compound, space group, theory, DOS near EF (about ±0.2 eV) [states/eV per atom], mean Fermi velocity ⟨vF⟩ [10⁵ m/s]
Sc2Al, I4/mmm, HISS+SOC, 0.643, 4.383